DFT results

r2SCAN on r2SCAN+rVV10 geometries predicts that a free-standing TiO2(110) thin film (rutile, P42/mnm, 4 cation layers) ((2×1) surface cell, 2 × (O → NH) substitution per face per 38 Å²) (remark: not checked against measurements; these methods wrongly put other TiO2 phases below rutile) has an energy relative to the bulk rutile (P42/mnm) phase and free NH3 and H2O at 0 K of 447.1 meV per cation.